DFT results

DFT-PBE predicts that LaBiS3 (space group P3m1) has a lowest q = 0 optical phonon frequency ν_opt (minus sign if imaginary) of 51.99 cm⁻¹ and a one-third of the trace of the high-frequency dielectric tensor of 9.695.
rVV10 gives TiSTe (space group P3m1, No. 156) a lowest q = 0 optical phonon frequency ν_opt (minus sign if imaginary) of 108.1 cm⁻¹.
PET-OMat-S (machine-learned potential) predicts that ordered Ge0.25Si0.75 (space group P3m1, No. 156) (+1.2% biaxial strain in the (0001) plane) has a lowest q = 0 optical phonon frequency ν_opt (minus sign if imaginary) of 93.33 cm⁻¹.
PET-OMat-S (machine-learned potential) predicts that SnSi11 (space group P-4m2, No. 115) (+1% biaxial strain in the (001) plane) has a lowest q = 0 optical phonon frequency ν_opt (minus sign if imaginary) of 68.05 cm⁻¹.
DFT-PBE gives trirutile Li2TiF6 (-1% uniaxial strain along [100]) a lowest q = 0 optical phonon frequency ν_opt (minus sign if imaginary) of 76.64 cm⁻¹, a one-third of the trace of the high-frequency dielectric tensor of 2.430 and a direction-averaged n(0) of 1.559.
SevenNet-l3i5 (machine-learned potential) gives MgCu3O4 (space group Pm) a lowest q = 0 optical phonon frequency ν_opt (minus sign if imaginary) of 58.98 cm⁻¹.
PET-OMat-S (machine-learned potential) predicts that AgIn (space group P4/mmm, No. 123) has a lowest q = 0 optical phonon frequency ν_opt (minus sign if imaginary) of 74.76 cm⁻¹.
PET-MAD-S 1.6 (machine-learned potential) predicts that AlGaNAs (space group Pc, No. 7) has a lowest q = 0 optical phonon frequency ν_opt (minus sign if imaginary) of 70.39 cm⁻¹.
PET-MAD-S 1.6 (machine-learned potential) predicts that cubic SrTiO3 (at 8 GPa) has a lowest q = 0 optical phonon frequency ν_opt (minus sign if imaginary) of 115.9 cm⁻¹.
PET-OMat-S+D3(BJ) (machine-learned potential) gives Y2ScAlN4 (space group R3m, No. 160) a lowest q = 0 optical phonon frequency ν_opt (minus sign if imaginary) of 117.2 cm⁻¹.
SevenNet-0 (machine-learned potential) gives CoNi3Ge2Si2 (space group P4mm) a lowest q = 0 optical phonon frequency ν_opt (minus sign if imaginary) of -35.12 cm⁻¹.
PET-OMat-S (machine-learned potential) predicts that HfFeCo3Ni3 (space group P4mm) has a lowest q = 0 optical phonon frequency ν_opt (minus sign if imaginary) of 117.3 cm⁻¹.
PET-OMAD-S (machine-learned potential) gives a sheet of SnSSe a lowest q = 0 optical phonon frequency ν_opt (minus sign if imaginary) of 135.0 cm⁻¹.
DFT-PBE predicts that 1T-PdTe2 (+1.2% biaxial strain in the (0001) plane) has a lowest q = 0 optical phonon frequency ν_opt (minus sign if imaginary) of 73.46 cm⁻¹.
PET-OMat-S (machine-learned potential) gives a 2D form of ordered Zr0.5Ti0.5Se2 (+0.8% biaxial strain in its plane) a lowest q = 0 optical phonon frequency ν_opt (minus sign if imaginary) of -91.87 cm⁻¹.
DFT-r2SCAN predicts that ThTi2O6 (space group C2/c, No. 15) (+0.5% uniaxial strain along [010]) has a lowest q = 0 optical phonon frequency ν_opt (minus sign if imaginary) of 74.47 cm⁻¹, a one-third of the trace of the high-frequency dielectric tensor of 5.238 and a direction-averaged n(0) of 2.289.
DFT-PBEsol gives BAl3Sb4 (space group Amm2, No. 38) a lowest q = 0 optical phonon frequency ν_opt (minus sign if imaginary) of 39.33 cm⁻¹.
DFT-PBE gives Na4NCl (space group P-6m2, No. 187) a lowest q = 0 optical phonon frequency ν_opt (minus sign if imaginary) of -132.4 cm⁻¹.
DFT-r2SCAN predicts that In2Se (space group I4/mmm, No. 139) (remark: doubtful: it relaxed to a cell whose proportions differ from the given one's by over 8%) has a lowest q = 0 optical phonon frequency ν_opt (minus sign if imaginary) of 39.86 cm⁻¹.
PET-OMat-S (machine-learned potential) gives Ga3ScAl2N6 (space group P31m, No. 157) a lowest q = 0 optical phonon frequency ν_opt (minus sign if imaginary) of 167.6 cm⁻¹.
MACE-MPA-0 (machine-learned potential) gives KLaZrRuO6 (space group F-43m, No. 216) a lowest q = 0 optical phonon frequency ν_opt (minus sign if imaginary) of -184.6 cm⁻¹.
PBE+D3 gives Ga2PAs (space group P3m1) (+2.4% biaxial strain in the (0001) plane) a lowest q = 0 optical phonon frequency ν_opt (minus sign if imaginary) of 62.48 cm⁻¹.
MACE-MPA-0 (machine-learned potential) predicts that Y4AlN5 (space group C2/m) has a lowest q = 0 optical phonon frequency ν_opt (minus sign if imaginary) of -165.1 cm⁻¹.
PET-OMAD-S (machine-learned potential) predicts that In2GaN3 (space group P-3m1, No. 164) (+2.25% biaxial strain in the (10-10) plane) has a lowest q = 0 optical phonon frequency ν_opt (minus sign if imaginary) of -112.5 cm⁻¹.
PET-OMAD-S+D3(BJ) (machine-learned potential) predicts that 2H β-GaSe (at 1.5 GPa) has a lowest q = 0 optical phonon frequency ν_opt (minus sign if imaginary) of 27.76 cm⁻¹.
MACE-MPA-0 (machine-learned potential) gives BaSrHf2O6 (space group Amm2, No. 38) a lowest q = 0 optical phonon frequency ν_opt (minus sign if imaginary) of 54.36 cm⁻¹.
MACE-MPA-0 (machine-learned potential) predicts that InGa2AlS6 (space group R3, No. 146) has a lowest q = 0 optical phonon frequency ν_opt (minus sign if imaginary) of 59.51 cm⁻¹.
DFT-PBEsol gives BaPbTi2O6 (space group P4/mmm, No. 123) (at 10 GPa) (remark: doubtful) a lowest q = 0 optical phonon frequency ν_opt (minus sign if imaginary) of -50.22 cm⁻¹.
SevenNet-l3i5 (machine-learned potential) gives Pb2ZrGeO6 (space group Amm2, No. 38) a lowest q = 0 optical phonon frequency ν_opt (minus sign if imaginary) of 48.20 cm⁻¹.
MACE-MPA-0 (machine-learned potential) gives GaInO3 (space group P63/mmc) (on the lattice of ScInO3) a lowest q = 0 optical phonon frequency ν_opt (minus sign if imaginary) of 74.07 cm⁻¹.
DFT-PBE gives CoNi3Si8 (space group Pmmm, No. 47) (-2% biaxial strain in the (001) plane) a lowest q = 0 optical phonon frequency ν_opt (minus sign if imaginary) of 125.8 cm⁻¹.
SevenNet-0 (machine-learned potential) predicts that MgPb (space group P4/mmm, No. 123) (+1.2% biaxial strain in the (001) plane) (remark: doubtful: it relaxed to a cell whose proportions differ from the given one's by over 8%) has a lowest q = 0 optical phonon frequency ν_opt (minus sign if imaginary) of 108.1 cm⁻¹.